V<sub>2</sub>O<sub>3</sub> in C2/m / AM05 (remark: doubtful: it includes the strain energy of another functional's geometry) / formation energy: -2.38 eV/atom [experiment: V2O3 (R-3c): formation enthalpy -290 kcal/mol (298 K)]
Hg<sub>3</sub>Cd<sub>3</sub>S<sub>4</sub>Se<sub>2</sub> in P1 / HSE06 hybrid DFT / formation energy: -0.49 eV/atom
Al<sub>5</sub>P<sub>2</sub>As<sub>2</sub>Sb in Cm / r2SCAN meta-GGA / formation energy: -0.57 eV/atom
Pt<sub>2</sub>Ag<sub>2</sub>Ta in Cm / SevenNet-0 (machine-learned potential) / formation energy: -0.24 eV/atom
TaSnSe4 in C2/m / HSE06+D3(BJ) (remark: doubtful: it includes the strain energy of another functional's geometry) / formation energy: -0.60 eV/atom
Mg3PtAl3Ge2 in P-62m / r2SCAN meta-GGA / formation energy: -0.50 eV/atom
MoSrO<sub>4</sub> in I4<sub>1</sub>/amd / rSCAN (remark: doubtful: it includes the strain energy of another functional's geometry) / formation energy: -2.77 eV/atom [experiment: MoSrO4 (tetragonal, I41/a): formation enthalpy -1559 kJ/mol]
GaNaO<sub>2</sub> in I-42d / DFT (PBEsol) / formation energy: -1.93 eV/atom
Mg<sub>4</sub>Ga<sub>3</sub>InZn<sub>8</sub> in P-1 / DFT (PBEsol) / formation energy: 0.00 eV/atom
Cu<sub>8</sub>As in I4/mmm / DFT-LDA (remark: doubtful: it includes the strain energy of another functional's geometry) / formation energy: 0.05 eV/atom
Co<sub>2</sub>LuY<sub>3</sub>Mg<sub>3</sub> in Pm / DFT (PBEsol) / formation energy: -0.16 eV/atom
RaLi<sub>2</sub>GeSe<sub>4</sub> in I-42m / LAK (remark: doubtful: it includes the strain energy of another functional's geometry) / formation energy: -1.26 eV/atom
Ga2Al5P5As2 in Cm / DFT (PBEsol) / formation energy: -0.49 eV/atom
Co<sub>21</sub>Mn<sub>2</sub>B<sub>6</sub> in Fm-3m / SOGGA11 (remark: doubtful: it includes the strain energy of another functional's geometry) / formation energy: -0.14 eV/atom
ZnRh<sub>2</sub>Ba in R-3m / r2SCAN+SOC (remark: doubtful: it includes the strain energy of another functional's geometry) / formation energy: -0.35 eV/atom
InNi<sub>2</sub>Y in P6<sub>3</sub>/mmc / HSE06 hybrid DFT (remark: doubtful: it includes the strain energy of another functional's geometry) / formation energy: -0.45 eV/atom
Ga<sub>8</sub>InZn<sub>6</sub> in R-3 / PBEsol+D3 (remark: doubtful: it includes the strain energy of another functional's geometry) / formation energy: 0.02 eV/atom
NiSc<sub>5</sub>Mg<sub>4</sub> in P4/mmm / DFT (PBEsol) / formation energy: -0.12 eV/atom
SnZn<sub>5</sub>Ca<sub>6</sub> in Immm / OFR2 (remark: doubtful: it includes the strain energy of another functional's geometry) / formation energy: -0.30 eV/atom
Al<sub>2</sub>SrTe<sub>4</sub> in I422 / PET-OMAD-S (machine-learned potential) / formation energy: -0.81 eV/atom
Ta2Se in P4/nmm / DFT-LDA (remark: doubtful: it includes the strain energy of another functional's geometry) / formation energy: -0.48 eV/atom
SnV<sub>5</sub> in Cmmm / r2SCAN meta-GGA / formation energy: -0.06 eV/atom
AlMoV<sub>2</sub> in Ama2 / PET-OMAD-S (machine-learned potential) / formation energy: -0.20 eV/atom
Pt<sub>5</sub>Rh<sub>2</sub>Fe<sub>2</sub> in Fmmm / BEEF-vdW (remark: doubtful: it includes the strain energy of another functional's geometry) / formation energy: -0.13 eV/atom
Ge<sub>4</sub>Sn<sub>4</sub>Se<sub>3</sub>STe<sub>4</sub> in Pm / PET-OMAD-S (machine-learned potential) / formation energy: -0.26 eV/atom
IrNi<sub>3</sub>Mo<sub>2</sub>Hg<sub>2</sub> in I4mm / r2SCAN meta-GGA / formation energy: 0.12 eV/atom
Zn<sub>2</sub>Ni<sub>3</sub>Zr in P-3m1 / MACE-MPA-0 (machine-learned potential) / formation energy: -0.32 eV/atom
SnBe<sub>2</sub>SiSbAs<sub>3</sub> in P1 / r2SCAN meta-GGA / formation energy: -0.17 eV/atom
Ta<sub>2</sub>PtTe<sub>6</sub> in C2/m / HSE06 hybrid DFT (remark: doubtful: it includes the strain energy of another functional's geometry) / formation energy: -0.46 eV/atom
In<sub>2</sub>SeS in Imm2, freestanding sheet, number of layers: 1 / r2SCAN+D3(BJ) / formation energy: -0.66 eV/atom
RhRu<sub>5</sub>Ta<sub>2</sub> in Amm2 / rVV10 / formation energy: -0.25 eV/atom
TlLaInCuCl6 in R3 / WC (remark: doubtful: it includes the strain energy of another functional's geometry) / formation energy: -1.32 eV/atom